Calculated properties

DFT (r2SCAN) run on interface between VNi2 and 4H-SiC (0001) finished: interfacial energy σ = 1.43 J/m^2
DFT (r2SCAN) run on interface between TiGa3 and AlGaN2 (0001) finished: interfacial energy σ = 0.98 J/m^2
DFT (r2SCAN) run on interface between vanadium disilicide and boron arsenide (001) finished: interfacial energy σ = 1.58 J/m^2
DFT (r2SCAN) run on interface between Sc5Pb3 and silicon (001) finished: interfacial energy σ = 0.29 J/m^2
DFT (r2SCAN) run on interface between La3Sn7 and gallium antimonide (001) finished: interfacial energy σ = 0.08 J/m^2
DFT (r2SCAN) run on interface between yttrium antimonide and aluminum nitride (000-1) finished: interfacial energy σ = 1.66 J/m^2
DFT (r2SCAN) run on interface between iridium monosilicide and silicon (110), with Pt segregated at the interface finished: interfacial energy σ = 0.62 J/m^2
DFT (r2SCAN) run on HfB2 on GaAs(001) finished: interfacial energy σ = 1.66 J/m^2
DFT (r2SCAN) run on interface between VPt3 and gallium nitride (10-10) finished: interfacial energy σ = 1.41 J/m^2
DFT (r2SCAN) run on interface between tantalum disulfide and 3C-SiC (001) finished: interfacial energy σ = 0.58 J/m^2
DFT (r2SCAN) run on TiSi on Si(111), with segregated C finished: interfacial energy σ = 1.46 J/m^2
DFT (r2SCAN) run on interface between TiZn2 and germanium (001) finished: interfacial energy σ = 0.56 J/m^2
DFT (r2SCAN) run on VAu2 on Ge(001) finished: interfacial energy σ = 0.71 J/m^2
DFT (r2SCAN) run on Zn on AlN(10-10) finished: interfacial energy σ = 1.64 J/m^2
DFT (r2SCAN) run on interface between NbRh and zinc oxide (000-1) finished: interfacial energy σ = -1.28 J/m^2
DFT (r2SCAN) run on interface between AuCu and c-BN (001) finished: interfacial energy σ = 4.83 J/m^2
DFT (r2SCAN) run on WSi2 on N-terminated diamond(001) finished: interfacial energy σ = 4.52 J/m^2
DFT (r2SCAN) run on Ag on Ge(111) finished: interfacial energy σ = 0.60 J/m^2
DFT (r2SCAN) run on interface between YIr2 and SiGe (110) finished: interfacial energy σ = 0.15 J/m^2
DFT (r2SCAN) run on YGa on ZnO(0001) finished: interfacial energy σ = -4.06 J/m^2
DFT (r2SCAN) run on interface between PdBi2 and aluminum nitride (0001) finished: interfacial energy σ = 1.95 J/m^2
DFT (r2SCAN) run on interface between scandium antimonide and 3C-SiC (110) finished: interfacial energy σ = 2.45 J/m^2
DFT (r2SCAN) run on interface between Ti3Cu4 and H-terminated diamond (111) finished: interfacial energy σ = 0.88 J/m^2
DFT (r2SCAN) run on Gd3Si5 on Si(001), with segregated As finished: interfacial energy σ = 0.87 J/m^2
DFT (r2SCAN) run on interface between tantalum disilicide and gallium nitride (000-1) finished: interfacial energy σ = 1.62 J/m^2
DFT (r2SCAN) run on LaSn3 on Ge(001) finished: interfacial energy σ = 0.27 J/m^2
DFT (r2SCAN) run on interface between niobium-tin and cadmium selenide (10-10) finished: interfacial energy σ = 0.68 J/m^2
DFT (r2SCAN) run on interface between PtZn and AlGaN2 (10-10) finished: interfacial energy σ = 1.98 J/m^2
DFT (r2SCAN) run on interface between Re3B and 6H-SiC (0001) finished: interfacial energy σ = 2.63 J/m^2
DFT (r2SCAN) run on interface between tungsten disilicide and silicon (001), with In segregated at the interface finished: interfacial energy σ = 1.72 J/m^2
DFT (r2SCAN) run on interface between Ti2In5 and SiGe (001) finished: interfacial energy σ = 0.88 J/m^2
DFT (r2SCAN) run on interface between yttrium dicarbide and c-BN (001) finished: interfacial energy σ = 2.55 J/m^2